When LiBiO3 (R-3c) is calculated with MACE-MPA-0 (machine-learned potential), the wavenumber of the lowest-lying optical phonon at the Brillouin zone centre (negative if imaginary) is -132.3 cm^-1.

When MoReS6 (P4/m) is calculated with PBEsol, the wavenumber of the lowest-lying optical phonon at the Brillouin zone centre (negative if imaginary) is 54.81 cm^-1.

When Mg3CTe (Pm-3m) (+2.4% (001) biaxial strain, out-of-plane dimension fixed) is calculated with PBEsol, the wavenumber of the lowest-lying optical phonon at the Brillouin zone centre (negative if imaginary) is 100.2 cm^-1.

When WMo2ReS8 (Pmm2) is calculated with GFN1-xTB (tight binding) (remark: doubtful: it relaxed to a cell whose proportions differ from the given one's by over 8%), the wavenumber of the lowest-lying optical phonon at the Brillouin zone centre (negative if imaginary) is 19.80 cm^-1.